Calculated properties

When BF7S [I-42m, No. 121] (element: S) is calculated with BSE on r2SCAN, the redshift of the first sulfur K-edge peak from the conduction band onset by the Bethe-Salpeter equation is 8.4 eV and the S K-edge linear dichroism is 0.91 Mb.
We ran PBEsol on the Al4Cu3Si4 (130) surface [Ibam, No. 72] and found that its surface energy per unit area is 1.1 J/m2.
We ran r2SCAN+rVV10 on NiSeSi [Pca21, No. 29] and found that its modulus of rigidity is 83 GPa and its Young's modulus of elasticity is 205 GPa.
When BaH6RuSr [F-43m, No. 216] is calculated with r2SCAN, the calculated bandgap energy is 2.3 eV.